| compound | space group | case | theory | remark | result |
|---|---|---|---|---|---|
| CNNb<sub>2</sub> | #44 | - | SOGGA | - | energy of formation -0.83 eV/atom |
| Pt<sub>3</sub>Ni<sub>2</sub>Au intermetallic | #123 | (110)-oriented surface, 7.7 Å thick film | v2-sregTM | - | density of states within about 0.2 eV of the Fermi level 1.027 states/eV per atom; spin polarisation near the Fermi level -48.90 %; largest spin moment on one atom 0.925 μB |
| lead tin oxide (PbSnO<sub>3</sub>) | #12 | (100)-oriented surface, 12.5 Å thick film | DFT-LDA | - | ionization energy 6.83 eV |
| Au<sub>4</sub>InSn<sub>2</sub> intermetallic | #55 | substitutional mercury on the indium site (Hg<sub>In</sub>), 1 in every 4 substituted | DFT (PBEsol) | doubtful | density of states within about 0.4 eV of the Fermi level 0.311 states/eV per atom |
| AgAl6 | I4/mmm | - | MACE-MPA-0 (machine-learned potential) | - | energy of formation -0.01 eV/atom |
| Mg<sub>3</sub>Pd<sub>2</sub>In intermetallic | #123 | - | r2SCAN+SOC | - | volume 17.9 Å³/atom |
| nickel selenide (NiSe) | #136 | (001)-oriented surface, 10.7 Å thick film | DFT (PBEsol) | - | density of states within about 0.2 eV of the Fermi level 0.817 states/eV per atom |
| GeMoSi<sub>7</sub>W<sub>3</sub> | #44 | - | SCAN+rVV10 | - | density of states within about 0.4 eV of the Fermi level 0.107 states/eV per atom |
| Sc<sub>5</sub>AuAl<sub>4</sub> intermetallic | #123 | (110)-oriented surface, 4.8 Å thick film | DFT (PBEsol) | - | surface energy 1.39 J/m2 |
| BaCuGa<sub>3</sub> intermetallic | #107 | (100)-oriented surface, 8.8 Å thick film | HSE06 hybrid DFT | doubtful: it includes the strain energy of another functional's geometry | surface energy 0.79 J/m2 |
| zinc tungsten nitride (ZnWN<sub>2</sub>) | #186 | - | HSE06 hybrid DFT | doubtful: it includes the strain energy of another functional's geometry | energy of formation -0.34 eV/atom |
| ZrRhIn intermetallic | #38 | - | r2SCAN meta-GGA | - | computed band gap 0.00 eV |
| S<sub>3</sub>SeZr<sub>2</sub> | #31 | sheet, 4 monolayers | HSEsol | doubtful | electron affinity 5.37 eV |
| FeCoPtNi intermetallic | #160 | - | r2SCAN meta-GGA | - | volume 12.5 Å³/atom |
| Al<sub>3</sub>As<sub>2</sub>P (100) surface | #119 | 6.0 Å thick film | HSE12 | - | computed smallest direct gap 1.339 eV |
| gold copper germanide (Au<sub>3</sub>Cu<sub>2</sub>Ge) | #123 | substitutional arsenic on the germanium site (As<sub>Ge</sub>), 1 in every 4 substituted | HISS | doubtful: it relaxed to a cell whose proportions differ from the given one's by over 8% | density of states within about 0.4 eV of the Fermi level 0.246 states/eV per atom |
| NbAu<sub>2</sub> intermetallic | #191 | substitutional tin on the gold site (Sn<sub>Au</sub>), 1 in every 18 substituted | DFT (PBEsol) | doubtful | substitution energy 1.01 eV |
| Hf2Zr2S5Se3 | P3m1 | P substituting for S (site 5 of 5), 1 in 15 | MS-PBEl | doubtful: it includes the strain energy of another functional's geometry | substitution energy 2.86 eV |
| CaY2Au3 | P4/mmm | - | PET-OMat-S (machine-learned potential) | - | bulk modulus 64 GPa |
| Ga<sub>4</sub>SSe<sub>3</sub> | #26 | sheet, 1-layer slab | DFT-LDA | doubtful: it includes the strain energy of another functional's geometry | energy of formation -0.55 eV/atom |
| FeB-type TiSi | Pnma | Mg substituting for Si, 25% Mg | HSE06 hybrid DFT | - | density of states within about 0.4 eV of the Fermi level 0.491 states/eV per atom |
| MgLa<sub>2</sub>Al intermetallic | #123 | neutral lanthanum on the aluminum site (La<sub>Al</sub>), relative to the pure elements, supercell of 32 atoms | DFT (PBEsol) | - | defect formation energy 0.98 eV |
| Cl<sub>2</sub>PRh | #156 | - | HSE06+D3 | - | computed band gap 3.03 eV |
| hafnium bismuth antimonide (HfBi<sub>2</sub>Sb) | #36 | - | DFT (PBEsol) | - | longitudinal speed of sound in a polycrystal 3.297 km/s; transverse speed of sound in a polycrystal 1.816 km/s; elastic Debye temperature 203.6 K |
| AsCu<sub>3</sub>Te<sub>4</sub> (110) surface | #31 | 10.9 Å thick film | r2SCAN+SOC | doubtful: it includes the strain energy of another functional's geometry | surface energy 0.29 J/m2 |
| zirconium nickel germanide (ZrNiGe<sub>2</sub>) | #129 | neutral zirconium on the nickel site (Zr<sub>Ni</sub>), 32 atoms/cell | DFT (PBEsol) | - | density of states within about 0.4 eV of the Fermi level 0.534 states/eV per atom |
| Cl<sub>2</sub>I<sub>4</sub>Rb<sub>2</sub>Tc | #12 | - | DFT (PBEsol) | - | computed band gap 0.00 eV |
| CaPtZn2 | R3m | (11-20) surface, 6.5 Å film | r2SCAN meta-GGA | - | surface energy 1.03 J/m2 |
| F<sub>2</sub>ORe | #12 | sheet, 1-layer slab | r2SCAN+rVV10 | doubtful | work function 7.16 eV |
| V | Im-3m | Ag substituting for V, 1 in 54 | r2SCAN+rVV10 | - | density of states within about 0.4 eV of the Fermi level 1.483 states/eV per atom |
| Zr<sub>2</sub>Pt<sub>12</sub>CuAg intermetallic | #139 | - | EAM (force field) | - | shear modulus (Hill average) 33.29 GPa; Young's modulus (Hill average) 94.41 GPa; highest zone-centre vibration of the computed cell 203.0 cm⁻¹; energy of mixing from ZrPt6Cu and ZrPt6Ag in the P4/mmm structure 2.841 meV/atom; Poisson's ratio (Hill average) 0.418; longitudinal speed of sound in a polycrystal 3.657 km/s |
| Ac<sub>2</sub>MnO<sub>2</sub>Se<sub>2</sub> | #2 | neutral interstitial selenium (Se<sub>i</sub>), 28 atoms/cell | DFT (PBEsol) | - | net spin moment of the cell 0.000 μB; largest spin moment on one atom 3.853 μB |